Calculated properties

Calculations on CaMn2SbBi (P3m1) with LDA yield a lattice constant a of 4.241 Å, a lattice constant c of 7.512 Å, a density of 6.821 g/cm³, a mean distance to the nearest neighbour of 2.662 Å, a shortest distance from Ca to its first shell of neighbours of 3.085 Å and a longest distance from Ca to its first shell of neighbours of 3.155 Å.

Calculations on H2NiO5S (C2/c, monoclinic) with PBE (remark: doubtful) yield a mean electron mass of 4.28 m_e.

Calculations on W4S3Se4Te (P3m1) (at 2 GPa) with GFN1-xTB (tight binding) yield a volume of 17.6 Å³/atom.

Calculations on barium aluminum niobate (Fm-3m, cubic) with r²SCAN yield a hole mass (harmonic mean over directions) of 1.204 m_e.

Calculations on O7ScSi2Y (C2, monoclinic) (C2 site ordering, fraction of unlike pairs = 100%) with PBE yield a lattice constant a of 6.750 Å, a lattice constant b of 8.775 Å, a lattice constant c of 4.736 Å, a density of 3.654 g/cm³ and a mean distance to the nearest neighbour of 1.741 Å.

Calculations on L12 NiPd3 (in the Al3Ni lattice) with EAM (force field) yield a longitudinal speed of sound in a polycrystal of 3.760 km/s, a transverse speed of sound in a polycrystal of 1.512 km/s and an elastic Debye temperature of 205.0 K.

Calculations on Al2In2N5Y (Cm, monoclinic) (+2% axial strain along [010] at fixed cross-section) with CHGNet 0.3.0+D3(BJ) (machine-learned potential) yield an energy relative to the unstrained cell of 3.180 meV/atom and a uniaxial stress, positive in tension of 3.874 GPa.

With PBE, we obtain for NiSi2 (Fm-3m) a density of states within about 0.2 eV of the Fermi level of 0.299 states/eV per atom and a mean Fermi velocity of 6.911 10⁵ m/s.